Calculated properties

cubic In2O3 (Ia-3) doped with 1.9×10²¹ cm⁻³ B (6.25% of the In sites), periodically repeated neutral dopants, site with 6 O neighbors and point symmetry 1, r2SCAN lattice constants of the pristine host, no SOC | TASK on r²SCAN geometries (remark: not checked against measurements; another form is close in energy, and other methods may prefer it) | number of free carriers per dopant in the host's bands 0.00